DFT results

crystal & symmetry & method & average volume per atom [Å³/atom] \\
\hline
Zn$_{2}$SeS & P$\bar{4}$m2, #115 & PBE & 22 \\